Computed values

rhombohedral EuIrCuZn (R3m)
functional: hybrid DFT (HSE06)
magnetization M: 1.77 μB per atom